## HfSnSiGeO₈ (Imm2, orthorhombic), Bi substitutional on Sn, 1 out of 4
PBEsol results
largest single-site spin moment (m_max): 0.185 μB

## Ba₄Ta₂O₉ (P6₃/m, hexagonal), Mo substitutional on Ta, 1 out of 4
PBEsol results
remark: doubtful
largest single-site spin moment (m_max): 0.360 μB

## Bi4V4O15Cl (P1)
PBEsol results
largest single-site spin moment (m_max): 0.598 μB

## beta-AlH₃, neutral H vacancy, 64 atoms/cell
PBEsol results
largest single-site spin moment (m_max): 0.060 μB

## CuCrS₂(112̄0) surface (R3m, rhombohedral), 3.5 Å thick film
r2SCAN results
largest single-site spin moment (m_max): 3.122 μB

## zinc-blende SiGe, neutral interstitial Ge, 54 atoms/cell
HSE06 results
largest single-site spin moment (m_max): 0.132 μB

## Cu₂InGaO₄ (P3̄m1, trigonal), Hg substitutional on Ga, 1 out of 4
PBE results
largest single-site spin moment (m_max): 0.087 μB

## double perovskite LiLa₂RuO₆(010) surface, 5.8 Å thick film
PBE results
remark: not the ground state; doubtful: differences from other cells or methods may come from unequal k-meshes, smearings or other settings
largest single-site spin moment (m_max): 1.300 μB

## VSn₄S₁₀ (C2/m, monoclinic), sheet, 1 monolayer
PBE+D3(BJ) results
largest single-site spin moment (m_max): 0.901 μB

## tetragonal MgF₂, O substitutional on F, 1 out of 16
PBEsol results
remark: doubtful
largest single-site spin moment (m_max): 0.778 μB

## BaCuF₄(010) surface (Cmc2₁, orthorhombic), 7.1 Å thick film
PBEsol results
remark: doubtful
largest single-site spin moment (m_max): 0.553 μB

## 2H-MoSe2 (P63/mmc), neutral Mo-on-Se antisite, under +3.6% of biaxial strain in the (0001) plane, 24-atom cell
rev-vdW-DF2 results
largest single-site spin moment (m_max): 1.401 μB